{"formula": "a free-standing (111) film of 4 cation layers cut from monoclinic (P21/c) ZrO2", "case": "bare", "xc": "HSE06 on r²SCAN+rVV10 geometries", "remark": "not checked against measurements", "surface energy (mean of both faces) [J/m2]": 1.25, "energy relative to the bulk monoclinic (P21/c) phase [meV per cation]": 480.4, "magnitude of the difference between its faces' vacuum levels [eV]": 0.00}
{"formula": "t-HfO₂ (001) slab in vacuum (P42/nmc, 6 cation layers)", "case": "pristine surface, indexed using lattice parameters 3.6, 3.6 and 5.2 Å", "xc": "r²SCAN+rVV10", "remark": "not checked against measurements", "surface energy (mean of both faces) [J/m2]": 1.77, "energy relative to the bulk monoclinic (P21/c) phase [meV per cation]": 597.1, "energy of the crystal that it was cut from relative to the bulk monoclinic (P21/c) phase [meV per cation]": 127.8, "magnitude of the difference between its faces' vacuum levels [eV]": 0.00}
{"formula": "free-standing Hf₀.₅Zr₀.₅O₂ slab (parent phase: monoclinic P21/c, orientation: (001), cation layers: 6)", "case": "plane-by-plane Hf/Zr alternation, 1 × (3 O exchanged for 2 N) per surface, cell area 27 Å²", "xc": "HSE06 on r²SCAN+rVV10 geometries", "remark": "not checked against measurements", "surface energy (mean of both faces, relative to the crystal and free NH3 and H2O at 0 K) [J/m2]": 4.61, "energy relative to the bulk monoclinic (P21/c) phase and free NH3 and H2O at 0 K [meV per cation]": 1277.1, "energy of the crystal that it was cut from relative to the bulk monoclinic (P21/c) phase [meV per cation]": 0.1, "energy change from the bare film (per 3 O replaced by 2 N, taking up NH3 and giving off H2O, negative if favorable) [eV]": 5.104, "magnitude of the difference between its faces' vacuum levels [eV]": 0.10, "change in ionisation energy from the bare film (from the bulk band edge, mean of both faces) [eV]": 0.34}